DFT results

Task: estimate the PBEsol, Reuss's bound at 300 K result for rhombohedral InCdRhLi2 (space group R-3m, No. 166).
Answer: Reuss lower bound on the bulk modulus at T = 300 K from GGA-PBEsol 63 GPa

Q: What does PBEsol, Reuss's bound at 300 K give for Ba2Al6S11 (space group P1)?
A: The Reuss lower bound on the bulk modulus at T = 300 K from GGA-PBEsol is 27.3 GPa.

Q: What does PBEsol, Reuss's bound at 300 K give for BaNi2Ge2 (space group C2/m)?
A: The Reuss lower bound on the bulk modulus at T = 300 K from GGA-PBEsol is 55 GPa.

Q: What does PBEsol, Reuss's bound at 300 K give for rhombohedral MoVTiB7 (space group R-3m, No. 166)?
A: The Reuss lower bound on the bulk modulus at T = 300 K from GGA-PBEsol is 279.1 GPa.

Q: What does PBEsol, Reuss's bound at 300 K give for monoclinic ZnCs2SiS4 (space group C2, No. 5)?
A: The Reuss lower bound on the bulk modulus at T = 300 K from GGA-PBEsol is 12 GPa.

Q: What does PBEsol, Reuss's bound at 300 K give for monoclinic TaAcO4 (space group C2/c, No. 15)?
A: The Reuss lower bound on the bulk modulus at T = 300 K from GGA-PBEsol is 110 GPa.

Task: estimate the PBEsol, Reuss's bound at 300 K result for KTbO2 (space group R-3m).
Answer: Reuss lower bound on the bulk modulus at T = 300 K from GGA-PBEsol 80 GPa

Task: estimate the PBEsol, Reuss's bound at 300 K result for orthorhombic In4Pt2Th5 (space group Pbam, No. 55).
Answer: Reuss lower bound on the bulk modulus at T = 300 K from GGA-PBEsol 88 GPa

Q: What does PBEsol, Reuss's bound at 300 K give for Lu3PS3 (space group Pm-3m)?
A: The Reuss lower bound on the bulk modulus at T = 300 K from GGA-PBEsol is 83.3 GPa.

Q: What does PBEsol, Reuss's bound at 300 K give for monoclinic AlMgSiN3 (space group P21, No. 4)?
A: The Reuss lower bound on the bulk modulus at T = 300 K from GGA-PBEsol is 179 GPa.